Calculated properties

G0W0@ωB97X-D3(BJ)//ωB97X-D3(BJ) gives gaseous InCl2(NC4H8) (name: dichloro(pyrrolidino)indium) a binding energy of occupied level 1, counted from the highest, with levels of like energy grouped of 8.8 eV.
G0W0@ωB97X-D3(BJ)//ωB97X-D3(BJ) gives gaseous Sb(vinyl)2 (name: divinylantimony) (remark: not checked against measurements) a binding energy of occupied level 1, counted from the highest, with levels of like energy grouped of 7.3 eV, a binding energy of occupied level 2, counted from the highest, with levels of like energy grouped of 9.4 eV, a binding energy of occupied level 3, counted from the highest, with levels of like energy grouped of 9.6 eV, a binding energy of occupied level 4, counted from the highest, with levels of like energy grouped of 10.1 eV, a binding energy of occupied level 5, counted from the highest, with levels of like energy grouped of 10.5 eV and a binding energy of occupied level 6, counted from the highest, with levels of like energy grouped of 10.6 eV.
G0W0@ωB97X-D3(BJ)//ωB97X-D3(BJ) gives gaseous TeF2 (name: tellurium difluoride) a binding energy of occupied level 1, counted from the highest, with levels of like energy grouped of 9.1 eV.
G0W0@ωB97X-D3(BJ)//ωB97X-D3(BJ) predicts that gaseous RhCp(PMe3) (name: (cyclopentadienyl)(trimethylphosphine)rhodium) (remark: not checked against measurements; a ground state's spin is unsure) has a binding energy of occupied level 1, counted from the highest, with levels of like energy grouped of 6.1 eV, a binding energy of occupied level 2, counted from the highest, with levels of like energy grouped of 6.5 eV, a binding energy of occupied level 3, counted from the highest, with levels of like energy grouped of 7.1 eV, a binding energy of occupied level 4, counted from the highest, with levels of like energy grouped of 7.6 eV, a binding energy of occupied level 5, counted from the highest, with levels of like energy grouped of 7.8 eV and a binding energy of occupied level 6, counted from the highest, with levels of like energy grouped of 8.0 eV.